Simulation summary

Nb2NiTe5 (Cmcm) by r2SCAN+rVV10 => magnitude of CQ(Nb) 34.3 MHz, highest Nb NQR frequency 5.67 MHz
NiPt2Zn (Cmmm) by r²SCAN => magnitude of CQ(Zn) 6.92 MHz, highest Zn NQR frequency 1.95 MHz
C2H8CdCl2N4S2 (Pmn2_1) by r2SCAN+rVV10 => magnitude of CQ(S) 34.5 MHz, highest S NQR frequency 17.5 MHz
Zr2PdZn (P4/mmm) by r²SCAN => magnitude of CQ(Pd) 122 MHz, highest Pd NQR frequency 36.7 MHz, electric field gradient (EFG) Vzz at zinc nuclei 1.05 ×10²¹ V/m², Zn-site field-gradient asymmetry parameter 0.00, magnitude of CQ(Zn) 3.09 MHz, highest Zn NQR frequency 0.928 MHz
BaRuOF4 (Pbcm) by r²SCAN => magnitude of CQ(Ru) 120 MHz, highest Ru NQR frequency 35.2 MHz, electric field gradient (EFG) Vzz at oxygen nuclei 7.16 ×10²¹ V/m², O-site field-gradient asymmetry parameter 0.54, magnitude of CQ(O) 4.43 MHz, highest O NQR frequency 1.26 MHz
Sr6CuRu2O12 (C2/m) by r2SCAN+U => magnitude of CQ(Ru) 7.59 MHz, highest Ru NQR frequency 2.03 MHz
Pd2GaAl8 (C2/m) by r²SCAN => magnitude of CQ(Ga) 25.9 MHz, highest Ga NQR frequency 14.0 MHz
TaCoNiRh (Pmmm) by r²SCAN => magnitude of CQ(Co) 35.0 MHz, highest Co NQR frequency 7.18 MHz, electric field gradient (EFG) Vzz at nickel nuclei 1.71 ×10²¹ V/m², Ni-site field-gradient asymmetry parameter 0.47, magnitude of CQ(Ni) 6.69 MHz, highest Ni NQR frequency 3.47 MHz
HfTi2NbN4 (P2/m) by r²SCAN => magnitude of CQ(Nb) 7.73 MHz, highest Nb NQR frequency 1.26 MHz
Y5Zn2Sb (I4/mcm) by r²SCAN => magnitude of CQ(Sb) 82.5 MHz, highest Sb NQR frequency 24.7 MHz
Ca2Al (I4/mmm) by r²SCAN => magnitude of CQ(Al) 2.91 MHz, highest Al NQR frequency 0.873 MHz
MgZn2(AsO4)2 (P2_1/c) by r²SCAN => magnitude of CQ(Zn) 11.4 MHz, highest Zn NQR frequency 3.22 MHz, electric field gradient (EFG) Vzz at arsenic nuclei -3.00 ×10²¹ V/m², As-site field-gradient asymmetry parameter 0.68, magnitude of CQ(As) 22.6 MHz, highest As NQR frequency 12.1 MHz